First-principles data

With ωB97M-V//ωB97X-D3(BJ), we obtain for CCl⁺ formation from gaseous ClCN⁺ by neutral loss of N (parent molecule: cyanogen chloride) (remark: not checked against measurements) a dissociation energy at 0 K of 4.60 eV. Calculations on the gas-phase dissociation Ni(OH)(Me-amd)⁻ → Ni(OH)⁻ + Me-amd (Me-amd: N,N'-dimethylacetamidinato) with ωB97M-V//ωB97X-D3(BJ) (remark: not checked against measurements; the double hybrid and the other functionals disagree; a ground state's spin is unsure) yield a dissociation energy at 0 K of 3.52 eV. Calculations on the gas-phase dissociation Si(tBu)F2⁺ → Si(tBu)F + F⁺ with ωB97M-V//ωB97X-D3(BJ) (remark: not checked against measurements) yield a dissociation energy at 0 K of 15.34 eV. With ωB97M-V//ωB97X-D3(BJ), we obtain for the gas-phase dissociation NbEtF4⁻ → NbEtF3 + F⁻ (remark: not checked against measurements) a dissociation energy at 0 K of 3.69 eV. With ωB97M-V//ωB97X-D3(BJ), we obtain for the gas-phase dissociation CoF2(OH)⁺ → CoF(OH)⁺ + F (remark: not checked against measurements; a ground state's spin is unsure) a dissociation energy at 0 K of 1.70 eV. With ωB97M-V//ωB97X-D3(BJ), we obtain for the gas-phase dissociation CHCl=CHCl⁺ → CHClCH + Cl⁺ (parent molecule: (Z)-1,2-dichloroethylene) (remark: not checked against measurements; the ion is twisted about the double bond) a dissociation energy at 0 K of 7.67 eV. Calculations on loss of SH from gas-phase P(SH)3⁺ to form P(SH)2⁺ with ωB97M-V//ωB97X-D3(BJ) (remark: not checked against measurements) yield a dissociation energy at 0 K of 1.46 eV. With ωB97M-V//ωB97X-D3(BJ), we obtain for the gas-phase dissociation SiClBr2I⁻ → SiBr2I + Cl⁻ (remark: not checked against measurements) a dissociation energy at 0 K of 2.30 eV. Calculations on ScO(OH)⁻(g) → Sc(OH)(g) + O⁻(g) with ωB97M-V//ωB97X-D3(BJ) (remark: not checked against measurements; spin-contaminated) yield a dissociation energy at 0 K of 5.95 eV. Calculations on the gas-phase dissociation IO⁺ → O⁺ + I with ωB97M-V//ωB97X-D3(BJ) (remark: not checked against measurements) yield a dissociation energy at 0 K of 6.15 eV. With ωB97M-V//ωB97X-D3(BJ), we obtain for the gas-phase dissociation In(vinyl)2⁻ → In(vinyl) + C2H3⁻ (remark: not checked against measurements) a dissociation energy at 0 K of 2.29 eV. Calculations on the gas-phase dissociation IrCp(CO)(PMe3)⁺ → Ir(CO)(PMe3)⁺ + Cp with ωB97M-V//ωB97X-D3(BJ) (remark: not checked against measurements) yield a dissociation energy at 0 K of 4.51 eV. Calculations on the gas-phase dissociation SiH3(CH2tBu)⁺ → SiH3⁺ + CH2tBu with ωB97M-V//ωB97X-D3(BJ) (remark: not checked against measurements) yield a dissociation energy at 0 K of 2.22 eV. With ωB97M-V//ωB97X-D3(BJ), we obtain for SbOCl3⁻(g) → SbOCl2(g) + Cl⁻(g) (remark: not checked against measurements) a dissociation energy at 0 K of 2.05 eV. Calculations on loss of NH2 from gas-phase Te(NH2)2⁺ to form Te(NH2)⁺ with ωB97M-V//ωB97X-D3(BJ) (remark: not checked against measurements; a ground state's spin is unsure) yield a dissociation energy at 0 K of 2.68 eV. With ωB97M-V//ωB97X-D3(BJ), we obtain for the gas-phase dissociation SiCpMe2⁺ → SiCpMe⁺ + CH3 (remark: not checked against measurements) a dissociation energy at 0 K of 3.78 eV.